Calculated properties

Formula, Symmetry, System, Method, Remark, Result
interstitial O near SiO2 on polar GaN faces, -, "0.1 Å into the GaN from interface 1, the Ga face, (0001), of GaN against SiO2, bonded to 2 Si at charge 0, bonded to 2 Ga at charge -2", TASK, one site in one model; shallow levels aren't counted; the defect moves or rebonds away from this site, charge state with minimum formation energy at the GaN VBM 0.00 e; lowest-energy charge state with the Fermi level at the GaN CBM -2 e
interstitial H near the interface of amorphous Al2O3 on ZnO(11-20), -, "1.8 Å into the amorphous Al2O3 from interface 1, bonded to 1 O at charge +1, bonded to 1 Al at charge -1", HSE, one site in one model; not converged with the cell's size; this method missed its lab check, "disproportionation energy U_eff for 2 D^q → D^(q+1) + D^(q−1), q = 0 -3.86 eV"
monoclinic HfO2, P21/c, "niobium–magnesium defect pair (Nb(Hf)–Mg(Hf)), charge 0, spin 1/2, about C1 symmetry, nucleus: O with 3 Hf at 2.05 to 2.19 Å, 2.63 Å from the atom with the most spin", PBEsol on HSE06 geometries, this charge is never the stable one, "isotropic hyperfine parameter a for ¹⁷O -10.4 MHz; axial component of the ¹⁷O hyperfine tensor, (A∥ − A_iso)/2 -15.1 MHz; Voronoi atomic spin population ρ 0.096 electrons"
amorphous InGaZnO4 with a low mass density of 5.24 g cm⁻³, -, "Zn atom (with a share of the trapped electrons; neighbours O at 2.01, 2.02 and 2.03 Å; nearest metal Zn at 2.56 Å; 1.86 Å from the defect) at an O vacancy with one H 3.7 Å away (charge -1; as H on metal; the missing O was bonded to 1 In and 2 Zn; the metals nearest to the vacant site are In at 1.7 Å, Zn at 1.8 Å, Zn at 1.9 Å, Zn at 2.5 Å and Zn at 3.2 Å)", r²SCAN, "a learned potential made the glass; metals trap two of the electrons, and in HSE06 such forms are almost never as stable as charge +1", s-electron gain inside the atomic sphere vs. the same atom with no defect 0.05
the gas-phase dissociative electron attachment e⁻ + Nb(SiH3)Cl4 → NbCl4⁻ + SiH3, -, -, CCSD(T)//ωB97X-D3(BJ), not checked against measurements, reaction threshold energy from thermochemistry at 0 K -1.12 eV
dissociation of adsorbed Ta(CH3)2(NH2)Cl2 to adsorbed Ta(CH3)2Cl2 and NH2 on N-terminated ε-TaN(10-11), -, -, RPBE//rev-vdW-DF2, this method puts whole depositions too far uphill; a bond is so stretched that an adsorbate may be little more than its pieces, reaction energy with each species adsorbed separately -0.83 eV
LaSi2, I41/amd, "random distribution of silicon vacancies, 6.2 per 100 lattice sites, or 9% of the Si sites", GGA-PBEsol, from only one cell, crystal density 5.10 g/cm3; (V − V_perfect)/V_perfect at equal number of lattice sites (uncertainty ≥ 0.5 pp) -1.9 %
α-Al2O3, R-3c, "Y on Al's site next to Zr on Al's site, in its lowest form at each charge", r²SCAN, not checked against measurements, defect relaxation volume for q = 0 26.0 Å3
CH3NHC on the mixed cobalt/silicon-terminated CoSi2 (110) surface, -, -, RPBE//rev-vdW-DF2, the same calculation in rev-vdW-DF2 missed its lab check, "ΔE_form with CH4, NH3 and H2 gases as the energy reference 3.01 eV"
"hydroxylated rutile SnO2(110) (4.7 terminal OH nm⁻², 4.7 bridging OH nm⁻²)", -, "reaction O-H* + Ga(NMe2)3 → O-Ga(NMe2)2* + HNMe2 (first ligand exchange), 1.29 nm² cell", r²SCAN+rVV10, "charge probably enters the slab's conduction band, so it's sensitive to the k-mesh and method; sensitive to the slab's thickness", zero-point energy correction to the adsorption energy before reaction 0.00 eV
amorphous HfO2 between Ti3AlC(001) electrodes, -, O atom (bonded to 3 Hf at 1.99 to 2.04 Å; 2.5 Å from the defect's centre; 4.7 Å into the amorphous HfO2 from the electrode's outer plane) at an O vacancy (3.8 Å into the amorphous HfO2 from the electrode's outer plane) in a stack, LAK ΔSCF on r²SCAN geometries, atoms' shifts narrowly missed their lab check; one small model of the interface; the stack's own moments are left out, change in the same atom's O 1s binding energy on introducing the defect -0.18 eV
ZrSi2, Cmcm, "palladium diffusion via vacancies, on Si's site, paired with a vacancy of Si, axes c < a < b", r²SCAN, not checked against measurements; activation energies built on it missed their lab check, migration barrier within the (010) plane 1.41 eV; upper bound on the migration barrier for three-dimensional diffusion 2.26 eV; energy of the highest solute–vacancy exchange transition state above the lowest-energy solute–vacancy pair 1.41 eV